formula	system	method	remark	added thermal resistivity at 300 K [m K/kW]
beta-Si₃N₄	H in an interstitial position (Hᵢ), q = -1, defect density 1×10²⁰ cm⁻³, without phonon-carrier scattering, orientational average	PBEsol (partly with r2SCAN force constants) + T-matrix and Boltzmann transport	the same calculation in r2SCAN missed its lab check on dopants that give free carriers; the defect's scattering is probably a little low; this method makes the pure crystal's conductivity far too high	2.8